DFT results

ZnYAl4 (space group P-3m1), on the lattice of MgYAl4 | WC | computed energy band gap 0.00 eV
Sr2CAs2ClBr (space group Cm) | GGA-PBEsol | heat of formation -0.96 eV/atom
Hf2NbTiN2 (space group Amm2) | DFT-LDA (remark: doubtful: it includes the strain energy of another functional's geometry) | heat of formation -1.45 eV/atom
titanite-type CaGe2O5 (space group C2/c), -3% uniaxial strain along [010], other dimensions held | RS-DDH | computed Eg (direct) 6.028 eV
BaMgCu2P2 (space group P-3m1) | HSE06 hybrid DFT | cell volume per atom 18.8 Å³/atom
LuInO2F2 (space group Pc) | WC (remark: doubtful) | directionally averaged hole effective mass (harmonic mean) 1.527 m₀
MgLa2SiO6 (space group I4/m) | GGA-PBEsol | lowest zone-centre optic mode frequency (negative when imaginary) -37.90 cm^-1 | average ε∞ 4.716 | long-wavelength index of refraction (isotropic average) 2.172 | Δn (ne − no) 0.041
TaVPt2Al2 (space group P-4m2) | DFT-LDA | G_Hill 75.57 GPa | Young's modulus (Voigt–Reuss–Hill average) 199.6 GPa | C11 298.3 GPa | C12 110.9 GPa | C13 146.7 GPa | C33 263.8 GPa
CaMnRhAsP (space group Imm2) | optB86b-vdW | DOS within ~0.4 eV of EF 0.542 states/eV per atom
Fr2Na3Cl5 (space group C2/m) | r2SCAN meta-GGA | θD^el 163.4 K
NbFeAs (space group F-43m) | DFT-LDA | cell volume per atom 14.5 Å³/atom
CuMn2InS4 (space group I-42m) | MACE-MPA-0+D3(BJ) (machine-learned potential) | lowest zone-centre optic mode frequency (negative when imaginary) 60.54 cm^-1